Computed values

[GGA-PBEsol] In2B2P3As (R3m, no. 160) (remark: without LO-TO splitting): highest optical phonon frequency at Γ = 701 cm⁻¹
[GGA-PBEsol] Li2BaHfO4 (I-42m, no. 121) (remark: without LO-TO splitting): highest optical phonon frequency at Γ = 681 cm⁻¹
[PET-MAD-S 1.6 (machine-learned potential)] Cd5ZnSSe5 (R3) (remark: without LO-TO splitting): highest optical phonon frequency at Γ = 268 cm⁻¹
[GGA-PBEsol] antifluorite dimagnesium carbide, +1.5% biaxial strain in the (001) plane (remark: without LO-TO splitting): highest optical phonon frequency at Γ = 382 cm⁻¹
[r2SCAN meta-GGA] HfSe (P6_3/mmc, no. 194) (remark: without LO-TO splitting): highest optical phonon frequency at Γ = 199 cm⁻¹
[r2SCAN meta-GGA] BaRuFeO6 (P312, no. 149) (remark: doubtful; without LO-TO splitting): highest optical phonon frequency at Γ = 684 cm⁻¹
[rVV10] As2Se3 (C2/m), -0.5% uniaxial strain along [010] (remark: without LO-TO splitting): highest optical phonon frequency at Γ = 228 cm⁻¹
[SevenNet-l3i5 (machine-learned potential)] SrBi2HfO6 (R3, no. 146), at 6 GPa (remark: without LO-TO splitting): highest optical phonon frequency at Γ = 631 cm⁻¹